MACE-MPA-0 (machine-learned potential) predicts that CaRhP in I41md, No. 109 has a minimum optical phonon frequency ω_min at the Γ point (imaginary modes negative) of 83.19 1/cm.
vdW-DF3-opt2 gives NiAu2Si in I4/mmm, No. 139 a minimum optical phonon frequency ω_min at the Γ point (imaginary modes negative) of -52.14 1/cm.
HSE06 gives Na4ZnAs2 in R-3m (-0.8% biaxial strain in the (0001) plane) a minimum optical phonon frequency ω_min at the Γ point (imaginary modes negative) of 39.04 1/cm.
SG4 gives BaMg2Cu2 in I4/mmm, No. 139 a minimum optical phonon frequency ω_min at the Γ point (imaginary modes negative) of 97.02 1/cm.
HSE06 gives Rh2As in Fm-3m, No. 225 a minimum optical phonon frequency ω_min at the Γ point (imaginary modes negative) of 237.7 1/cm.
HSE06 predicts that LiRh2In in Fm-3m, No. 225 has a minimum optical phonon frequency ω_min at the Γ point (imaginary modes negative) of 163.9 1/cm.
PET-OMAD-S (machine-learned potential) gives Hf5Ga2C3 in R-3m, No. 166 (pressurized to 12 GPa) a minimum optical phonon frequency ω_min at the Γ point (imaginary modes negative) of 53.44 1/cm.
PET-OMAD-S+D3(BJ) (machine-learned potential) gives Sc5AgS8 in F-43m a minimum optical phonon frequency ω_min at the Γ point (imaginary modes negative) of 76.83 1/cm, a κl,avg (300 K) of 2.055 W/(m·K) and a directionally averaged lattice thermal conductivity at 300 K without isotope scattering of 2.059 W/(m·K).
r²SCAN gives Ta2BeNb3 in R-3m, No. 166 a minimum optical phonon frequency ω_min at the Γ point (imaginary modes negative) of -31.30 1/cm.
PET-OMat-S (machine-learned potential) predicts that Ga3P2As in I-4m2, No. 119 (biaxial ε∥ = -2%, (001) plane) has a minimum optical phonon frequency ω_min at the Γ point (imaginary modes negative) of 76.61 1/cm.
HSE06 gives Cu5Ag in F-43m, No. 216 a minimum optical phonon frequency ω_min at the Γ point (imaginary modes negative) of 41.74 1/cm.
In the lab, unstrained GaN (zinc blende, F-43m) shows a refractive index of 2.3 (infrared). In the lab, unstrained GaN (zincblende, F-43m) shows an electronic permittivity of 5.3 (300 K). PBEsol+D3(BJ) gives zinc-blende GaN in F-43m, No. 216 (biaxially strained by +2.4% in the (110) plane, cell otherwise fixed) a minimum optical phonon frequency ω_min at the Γ point (imaginary modes negative) of 502.0 1/cm, a relative permittivity εr (electronic contribution, averaged over directions) of 6.228 and an orientationally averaged refractive index in the long-wavelength limit of 2.496.